Simulation summary

| compound | space group | method | remark | net magnetic moment μ [μ_B/atom] |
|---|---|---|---|---|
| RaTiO3 | Cmc2_1, No. 36 | r2SCAN | - | 0.00 |
| MnCrGeO6 | Amm2, No. 38 | r²SCAN+U | the magnetic order is undecided | 0.00 |
| Au3Mo3Se7I7 | R3, No. 146 | r2SCAN | - | 0.00 |
| VTeS | C2/m, No. 12 | r2SCAN | the magnetic order is undecided | 0.47 |